We ran rev-vdW-DF2 on CCO(ads) → C2(ads) + O(ads) on the Ir(100) surface and found that its C-O distance in the transition state (breaking bond) is 1.86 Å, its magnitude of the transition state's imaginary frequency (rigid slab) is 482 cm-1, its net Bader charge on the adsorbate in the transition state is -1.10 e and its zero-point correction to the forward barrier is -0.09 eV.